Q: What does harmonic transition-state theory on r2SCAN+rVV10//rev-vdW-DF2 give for the reaction MoCl* → Mo* + Cl* on Si-terminated tetragonal MoSi2(112) precovered with 7.3 Si per nm² (1.24 nm² cell) (remark: the same calculation in rev-vdW-DF2 missed its lab check on clean surfaces' barriers; the surface itself rearranges; the layer rearranges into a lower form than its reference; the saddle has no imaginary mode on a rigid slab; the layer rearranges into a higher form than its reference, and a lower one may exist; the search may have missed a lower arrangement of the layer; the products may have a lower form, or attract)?
A: The log10 of the site-normalized backward rate constant in s⁻¹ at unit coverages, 300 °C is 10.0.